First-principles data

chalcopyrite ZnSiP2 | DFT (r2SCAN) | r2SCAN phonon thermal conductivity in the a direction at room temperature from Boltzmann transport theory: 27.62 W/(m·K) | lattice thermal conductivity along the b axis at room temperature (BTE, r2SCAN): 27.62 W/(m·K) | lattice thermal conductivity κ_L in the c direction at room temperature from the phonon BTE with the r2SCAN functional: 27.85 W/(m·K) | phonon MFP at 50% of cumulative κ_L at room temperature from the Boltzmann transport equation with r2SCAN: 515.4 nm | isotropic average of the lattice thermal conductivity tensor at room temperature without isotopic disorder (phonon Boltzmann equation, r2SCAN meta-GGA): 28.67 W/(m·K) | four-phonon contribution to the total scattering rate of heat-carrying phonons at room temperature (BTE, r2SCAN): 5.9 %
BaTe2 in I4/mcm | DFT (r2SCAN) | r2SCAN phonon thermal conductivity in the a direction at room temperature from Boltzmann transport theory: 1.43 W/(m·K) | lattice thermal conductivity along the b axis at room temperature (BTE, r2SCAN): 1.43 W/(m·K) | lattice thermal conductivity κ_L in the c direction at room temperature from the phonon BTE with the r2SCAN functional: 1.40 W/(m·K) | phonon MFP at 50% of cumulative κ_L at room temperature from the Boltzmann transport equation with r2SCAN: 9.4 nm | isotropic average of the lattice thermal conductivity tensor at room temperature without isotopic disorder (phonon Boltzmann equation, r2SCAN meta-GGA): 1.43 W/(m·K) | four-phonon contribution to the total scattering rate of heat-carrying phonons at room temperature (BTE, r2SCAN): 9.0 %
Cd2OTe in I-42d, #122 | DFT (r2SCAN) (remark: without scattering by electrons) | r2SCAN phonon thermal conductivity in the a direction at room temperature from Boltzmann transport theory: 2.43 W/(m·K) | lattice thermal conductivity along the b axis at room temperature (BTE, r2SCAN): 2.43 W/(m·K) | lattice thermal conductivity κ_L in the c direction at room temperature from the phonon BTE with the r2SCAN functional: 2.34 W/(m·K) | isotropic average of the lattice thermal conductivity tensor at room temperature without isotopic disorder (phonon Boltzmann equation, r2SCAN meta-GGA): 2.43 W/(m·K) | max. principal κ_L (300 K, BTE, r2SCAN): 2.43 W/(m·K)
Ag6SiO4(SO4) in I4_1/amd, #141 | DFT (r2SCAN) (remark: without scattering by electrons) | r2SCAN phonon thermal conductivity in the a direction at room temperature from Boltzmann transport theory: 1.20 W/(m·K) | lattice thermal conductivity along the b axis at room temperature (BTE, r2SCAN): 1.20 W/(m·K) | lattice thermal conductivity κ_L in the c direction at room temperature from the phonon BTE with the r2SCAN functional: 1.49 W/(m·K) | isotropic average of the lattice thermal conductivity tensor at room temperature without isotopic disorder (phonon Boltzmann equation, r2SCAN meta-GGA): 1.30 W/(m·K) | max. principal κ_L (300 K, BTE, r2SCAN): 1.49 W/(m·K)
Sr2MgAs2 in Ibam | r2SCAN+rVV10 | r2SCAN phonon thermal conductivity in the a direction at room temperature from Boltzmann transport theory: 2.55 W/(m·K) | lattice thermal conductivity along the b axis at room temperature (BTE, r2SCAN): 2.06 W/(m·K) | lattice thermal conductivity κ_L in the c direction at room temperature from the phonon BTE with the r2SCAN functional: 3.28 W/(m·K) | phonon MFP at 50% of cumulative κ_L at room temperature from the Boltzmann transport equation with r2SCAN: 13.6 nm | isotropic average of the lattice thermal conductivity tensor at room temperature without isotopic disorder (phonon Boltzmann equation, r2SCAN meta-GGA): 2.66 W/(m·K) | four-phonon contribution to the total scattering rate of heat-carrying phonons at room temperature (BTE, r2SCAN): 8.4 %
Mg3ZnTe4 in P-43m | DFT (r2SCAN) | r2SCAN phonon thermal conductivity in the a direction at room temperature from Boltzmann transport theory: 11.65 W/(m·K) | lattice thermal conductivity along the b axis at room temperature (BTE, r2SCAN): 11.65 W/(m·K) | lattice thermal conductivity κ_L in the c direction at room temperature from the phonon BTE with the r2SCAN functional: 11.65 W/(m·K) | phonon MFP at 50% of cumulative κ_L at room temperature from the Boltzmann transport equation with r2SCAN: 195.4 nm | isotropic average of the lattice thermal conductivity tensor at room temperature without isotopic disorder (phonon Boltzmann equation, r2SCAN meta-GGA): 12.14 W/(m·K) | four-phonon contribution to the total scattering rate of heat-carrying phonons at room temperature (BTE, r2SCAN): 17.5 %
Ge2Te3 in P-31m, #162 | r2SCAN+rVV10 (remark: without scattering by electrons) | r2SCAN phonon thermal conductivity in the a direction at room temperature from Boltzmann transport theory: 2.39 W/(m·K) | lattice thermal conductivity along the b axis at room temperature (BTE, r2SCAN): 2.39 W/(m·K) | lattice thermal conductivity κ_L in the c direction at room temperature from the phonon BTE with the r2SCAN functional: 0.95 W/(m·K) | max. principal κ_L (300 K, BTE, r2SCAN): 2.39 W/(m·K)
YScSe3 in Cmcm, #63 | r2SCAN+rVV10 | r2SCAN phonon thermal conductivity in the a direction at room temperature from Boltzmann transport theory: 3.54 W/(m·K) | lattice thermal conductivity along the b axis at room temperature (BTE, r2SCAN): 1.85 W/(m·K) | lattice thermal conductivity κ_L in the c direction at room temperature from the phonon BTE with the r2SCAN functional: 1.90 W/(m·K) | phonon MFP at 50% of cumulative κ_L at room temperature from the Boltzmann transport equation with r2SCAN: 6.5 nm | isotropic average of the lattice thermal conductivity tensor at room temperature without isotopic disorder (phonon Boltzmann equation, r2SCAN meta-GGA): 2.47 W/(m·K) | four-phonon contribution to the total scattering rate of heat-carrying phonons at room temperature (BTE, r2SCAN): 13.5 %
Ag2HgSnTe4 in I-42m, #121 | r2SCAN+rVV10 (remark: without scattering by electrons) | r2SCAN phonon thermal conductivity in the a direction at room temperature from Boltzmann transport theory: 0.70 W/(m·K) | lattice thermal conductivity along the b axis at room temperature (BTE, r2SCAN): 0.70 W/(m·K) | lattice thermal conductivity κ_L in the c direction at room temperature from the phonon BTE with the r2SCAN functional: 0.67 W/(m·K) | isotropic average of the lattice thermal conductivity tensor at room temperature without isotopic disorder (phonon Boltzmann equation, r2SCAN meta-GGA): 0.69 W/(m·K) | max. principal κ_L (300 K, BTE, r2SCAN): 0.70 W/(m·K)
Cu2SiSe3 in Cc, #9 | r2SCAN+rVV10 | r2SCAN phonon thermal conductivity in the a direction at room temperature from Boltzmann transport theory: 3.97 W/(m·K) | lattice thermal conductivity along the b axis at room temperature (BTE, r2SCAN): 4.00 W/(m·K) | lattice thermal conductivity κ_L in the c direction at room temperature from the phonon BTE with the r2SCAN functional: 4.13 W/(m·K) | phonon MFP at 50% of cumulative κ_L at room temperature from the Boltzmann transport equation with r2SCAN: 155.3 nm | isotropic average of the lattice thermal conductivity tensor at room temperature without isotopic disorder (phonon Boltzmann equation, r2SCAN meta-GGA): 4.02 W/(m·K) | four-phonon contribution to the total scattering rate of heat-carrying phonons at room temperature (BTE, r2SCAN): 14.9 %
hexagonal Li2O2 in P6_3/mmc, #194 | DFT (r2SCAN) | r2SCAN phonon thermal conductivity in the a direction at room temperature from Boltzmann transport theory: 7.28 W/(m·K) | lattice thermal conductivity along the b axis at room temperature (BTE, r2SCAN): 7.28 W/(m·K) | lattice thermal conductivity κ_L in the c direction at room temperature from the phonon BTE with the r2SCAN functional: 5.70 W/(m·K) | phonon MFP at 50% of cumulative κ_L at room temperature from the Boltzmann transport equation with r2SCAN: 6.4 nm | isotropic average of the lattice thermal conductivity tensor at room temperature without isotopic disorder (phonon Boltzmann equation, r2SCAN meta-GGA): 6.83 W/(m·K) | four-phonon contribution to the total scattering rate of heat-carrying phonons at room temperature (BTE, r2SCAN): 18.2 %
BaRh2Si9 in C2/c | DFT (r2SCAN) | r2SCAN phonon thermal conductivity in the a direction at room temperature from Boltzmann transport theory: 6.40 W/(m·K) | lattice thermal conductivity along the b axis at room temperature (BTE, r2SCAN): 3.73 W/(m·K) | lattice thermal conductivity κ_L in the c direction at room temperature from the phonon BTE with the r2SCAN functional: 7.15 W/(m·K) | phonon MFP at 50% of cumulative κ_L at room temperature from the Boltzmann transport equation with r2SCAN: 87.2 nm | isotropic average of the lattice thermal conductivity tensor at room temperature without isotopic disorder (phonon Boltzmann equation, r2SCAN meta-GGA): 5.81 W/(m·K) | four-phonon contribution to the total scattering rate of heat-carrying phonons at room temperature (BTE, r2SCAN): 5.0 %
InAl2P3 in Cc, #9 | r2SCAN+rVV10 | r2SCAN phonon thermal conductivity in the a direction at room temperature from Boltzmann transport theory: 25.34 W/(m·K) | lattice thermal conductivity along the b axis at room temperature (BTE, r2SCAN): 21.52 W/(m·K) | lattice thermal conductivity κ_L in the c direction at room temperature from the phonon BTE with the r2SCAN functional: 26.00 W/(m·K) | phonon MFP at 50% of cumulative κ_L at room temperature from the Boltzmann transport equation with r2SCAN: 551.3 nm | isotropic average of the lattice thermal conductivity tensor at room temperature without isotopic disorder (phonon Boltzmann equation, r2SCAN meta-GGA): 24.31 W/(m·K) | four-phonon contribution to the total scattering rate of heat-carrying phonons at room temperature (BTE, r2SCAN): 6.1 %
CuCd2GaS4 in Cm | DFT (r2SCAN) | r2SCAN phonon thermal conductivity in the a direction at room temperature from Boltzmann transport theory: 2.32 W/(m·K) | lattice thermal conductivity along the b axis at room temperature (BTE, r2SCAN): 3.05 W/(m·K) | lattice thermal conductivity κ_L in the c direction at room temperature from the phonon BTE with the r2SCAN functional: 1.89 W/(m·K) | phonon MFP at 50% of cumulative κ_L at room temperature from the Boltzmann transport equation with r2SCAN: 47.9 nm | isotropic average of the lattice thermal conductivity tensor at room temperature without isotopic disorder (phonon Boltzmann equation, r2SCAN meta-GGA): 2.49 W/(m·K) | four-phonon contribution to the total scattering rate of heat-carrying phonons at room temperature (BTE, r2SCAN): 22.4 %
LaZnPO in P4/nmm, #129 | r2SCAN+rVV10 | r2SCAN phonon thermal conductivity in the a direction at room temperature from Boltzmann transport theory: 11.01 W/(m·K) | lattice thermal conductivity along the b axis at room temperature (BTE, r2SCAN): 11.01 W/(m·K) | lattice thermal conductivity κ_L in the c direction at room temperature from the phonon BTE with the r2SCAN functional: 4.33 W/(m·K) | phonon MFP at 50% of cumulative κ_L at room temperature from the Boltzmann transport equation with r2SCAN: 33.8 nm | isotropic average of the lattice thermal conductivity tensor at room temperature without isotopic disorder (phonon Boltzmann equation, r2SCAN meta-GGA): 8.92 W/(m·K) | four-phonon contribution to the total scattering rate of heat-carrying phonons at room temperature (BTE, r2SCAN): 6.6 %
SrScIO6 in P-31c, #163 | DFT (r2SCAN) | r2SCAN phonon thermal conductivity in the a direction at room temperature from Boltzmann transport theory: 6.25 W/(m·K) | lattice thermal conductivity along the b axis at room temperature (BTE, r2SCAN): 6.25 W/(m·K) | lattice thermal conductivity κ_L in the c direction at room temperature from the phonon BTE with the r2SCAN functional: 3.79 W/(m·K) | phonon MFP at 50% of cumulative κ_L at room temperature from the Boltzmann transport equation with r2SCAN: 24.7 nm | isotropic average of the lattice thermal conductivity tensor at room temperature without isotopic disorder (phonon Boltzmann equation, r2SCAN meta-GGA): 5.44 W/(m·K) | four-phonon contribution to the total scattering rate of heat-carrying phonons at room temperature (BTE, r2SCAN): 4.7 %
chalcopyrite BeSiSb2 | r2SCAN+rVV10 | r2SCAN phonon thermal conductivity in the a direction at room temperature from Boltzmann transport theory: 82.06 W/(m·K) | lattice thermal conductivity along the b axis at room temperature (BTE, r2SCAN): 82.06 W/(m·K) | lattice thermal conductivity κ_L in the c direction at room temperature from the phonon BTE with the r2SCAN functional: 77.02 W/(m·K) | phonon MFP at 50% of cumulative κ_L at room temperature from the Boltzmann transport equation with r2SCAN: 304.3 nm | isotropic average of the lattice thermal conductivity tensor at room temperature without isotopic disorder (phonon Boltzmann equation, r2SCAN meta-GGA): 89.61 W/(m·K) | four-phonon contribution to the total scattering rate of heat-carrying phonons at room temperature (BTE, r2SCAN): 18.5 %
MgAl2SiN4 in I-42m | DFT (r2SCAN) | r2SCAN phonon thermal conductivity in the a direction at room temperature from Boltzmann transport theory: 125.68 W/(m·K) | lattice thermal conductivity along the b axis at room temperature (BTE, r2SCAN): 125.68 W/(m·K) | lattice thermal conductivity κ_L in the c direction at room temperature from the phonon BTE with the r2SCAN functional: 118.84 W/(m·K) | phonon MFP at 50% of cumulative κ_L at room temperature from the Boltzmann transport equation with r2SCAN: 169.1 nm | isotropic average of the lattice thermal conductivity tensor at room temperature without isotopic disorder (phonon Boltzmann equation, r2SCAN meta-GGA): 131.51 W/(m·K) | four-phonon contribution to the total scattering rate of heat-carrying phonons at room temperature (BTE, r2SCAN): 2.0 %
kesterite Ag2ZnGeS4 in I-4 | r2SCAN+rVV10 | r2SCAN phonon thermal conductivity in the a direction at room temperature from Boltzmann transport theory: 0.74 W/(m·K) | lattice thermal conductivity along the b axis at room temperature (BTE, r2SCAN): 0.74 W/(m·K) | lattice thermal conductivity κ_L in the c direction at room temperature from the phonon BTE with the r2SCAN functional: 0.57 W/(m·K) | phonon MFP at 50% of cumulative κ_L at room temperature from the Boltzmann transport equation with r2SCAN: 4.3 nm | isotropic average of the lattice thermal conductivity tensor at room temperature without isotopic disorder (phonon Boltzmann equation, r2SCAN meta-GGA): 0.69 W/(m·K) | four-phonon contribution to the total scattering rate of heat-carrying phonons at room temperature (BTE, r2SCAN): 33.0 %
Cu3In2GaTe6 in C2 | DFT (r2SCAN) | r2SCAN phonon thermal conductivity in the a direction at room temperature from Boltzmann transport theory: 6.41 W/(m·K) | lattice thermal conductivity along the b axis at room temperature (BTE, r2SCAN): 6.39 W/(m·K) | lattice thermal conductivity κ_L in the c direction at room temperature from the phonon BTE with the r2SCAN functional: 6.88 W/(m·K) | phonon MFP at 50% of cumulative κ_L at room temperature from the Boltzmann transport equation with r2SCAN: 170.3 nm | isotropic average of the lattice thermal conductivity tensor at room temperature without isotopic disorder (phonon Boltzmann equation, r2SCAN meta-GGA): 6.64 W/(m·K) | four-phonon contribution to the total scattering rate of heat-carrying phonons at room temperature (BTE, r2SCAN): 14.6 %
orthorhombic GeS in Pnma, #62 | r2SCAN+D4 | r2SCAN phonon thermal conductivity in the a direction at room temperature from Boltzmann transport theory: 1.83 W/(m·K) | lattice thermal conductivity along the b axis at room temperature (BTE, r2SCAN): 10.83 W/(m·K) | lattice thermal conductivity κ_L in the c direction at room temperature from the phonon BTE with the r2SCAN functional: 4.26 W/(m·K) | four-phonon contribution to the total scattering rate of heat-carrying phonons at room temperature (BTE, r2SCAN): 11.0 % | phonon MFP at 50% of cumulative κ_L at room temperature from the Boltzmann transport equation with r2SCAN: 23.6 nm | isotropic average of the lattice thermal conductivity tensor at room temperature without isotopic disorder (phonon Boltzmann equation, r2SCAN meta-GGA): 5.94 W/(m·K) [expt.: thermal conductivity = 2 W/(m K) (single crystal, 298 K, approximate)]
Al2SiTe in I-42d, #122 | r2SCAN+rVV10 | r2SCAN phonon thermal conductivity in the a direction at room temperature from Boltzmann transport theory: 16.66 W/(m·K) | lattice thermal conductivity along the b axis at room temperature (BTE, r2SCAN): 16.66 W/(m·K) | lattice thermal conductivity κ_L in the c direction at room temperature from the phonon BTE with the r2SCAN functional: 14.95 W/(m·K) | phonon MFP at 50% of cumulative κ_L at room temperature from the Boltzmann transport equation with r2SCAN: 195.4 nm | isotropic average of the lattice thermal conductivity tensor at room temperature without isotopic disorder (phonon Boltzmann equation, r2SCAN meta-GGA): 16.90 W/(m·K) | four-phonon contribution to the total scattering rate of heat-carrying phonons at room temperature (BTE, r2SCAN): 8.0 %
Bi2Te2S in R-3m, #166 | r2SCAN+rVV10 | r2SCAN phonon thermal conductivity in the a direction at room temperature from Boltzmann transport theory: 2.73 W/(m·K) | lattice thermal conductivity along the b axis at room temperature (BTE, r2SCAN): 2.73 W/(m·K) | lattice thermal conductivity κ_L in the c direction at room temperature from the phonon BTE with the r2SCAN functional: 0.79 W/(m·K) | phonon MFP at 50% of cumulative κ_L at room temperature from the Boltzmann transport equation with r2SCAN: 33.4 nm | isotropic average of the lattice thermal conductivity tensor at room temperature without isotopic disorder (phonon Boltzmann equation, r2SCAN meta-GGA): 2.09 W/(m·K) | four-phonon contribution to the total scattering rate of heat-carrying phonons at room temperature (BTE, r2SCAN): 10.0 %
arsenopyrite-type RuSbTe | DFT (r2SCAN) | r2SCAN phonon thermal conductivity in the a direction at room temperature from Boltzmann transport theory: 17.49 W/(m·K) | lattice thermal conductivity along the b axis at room temperature (BTE, r2SCAN): 18.22 W/(m·K) | lattice thermal conductivity κ_L in the c direction at room temperature from the phonon BTE with the r2SCAN functional: 18.63 W/(m·K) | phonon MFP at 50% of cumulative κ_L at room temperature from the Boltzmann transport equation with r2SCAN: 92.2 nm | isotropic average of the lattice thermal conductivity tensor at room temperature without isotopic disorder (phonon Boltzmann equation, r2SCAN meta-GGA): 19.11 W/(m·K) | four-phonon contribution to the total scattering rate of heat-carrying phonons at room temperature (BTE, r2SCAN): 3.2 %